{"compound": "TiCu", "space_group": "P3m1", "method": "MACE-MPA-0 (machine-learned potential)", "C11 [GPa]": 89.93, "C12 [GPa]": 125.6, "C13 [GPa]": 88.18, "C33 [GPa]": 192.9, "C44 [GPa]": 25.63}
{"compound": "SrSnN2 (strontium tin nitride)", "space_group": "P4/nmm", "system": "at the lattice parameters of SrTiN2", "method": "DFT-PBE", "C11 [GPa]": 143.3, "C12 [GPa]": 262.4, "C13 [GPa]": 105.9, "C33 [GPa]": 292.3, "C44 [GPa]": 54.96}
{"compound": "Sb2InP3", "space_group": "P-6m2", "method": "MACE-MPA-0 (machine-learned potential)", "C11 [GPa]": 54.28, "C12 [GPa]": 59.72, "C13 [GPa]": 24.49, "C33 [GPa]": 85.80, "C44 [GPa]": 18.53}
{"compound": "Pt4Mn3Al intermetallic", "space_group": "Im-3m", "method": "MACE-MPA-0 (machine-learned potential)", "remark": "not the ground state", "C11 [GPa]": 174.0, "C12 [GPa]": 212.5, "C44 [GPa]": 112.0}